Calculated properties

crystal & space group & system & theory & remark & relaxed work of separation (both faces together) [J/m²] \\
\hline
Cu & Fm$\bar{3}$m, cubic & (111) cleavage through a layer of substitutional P on Cu sites, 4.52 P atoms/nm² (1 per 4 primitive surface cells), charge-neutral supercell, cleaved between atomic layers 2.06 Å apart & r2SCAN+rVV10 on r2SCAN geometries & not checked against measurements & 3.03 \\
Al & Fm$\bar{3}$m, cubic & (111) cleavage through a layer of substitutional Ti on Al sites, 3.63 Ti atoms/nm² (1 per 4 primitive surface cells), charge-neutral supercell, cleaved between atomic layers 2.30 Å apart & r2SCAN & not checked against measurements & 2.07 \\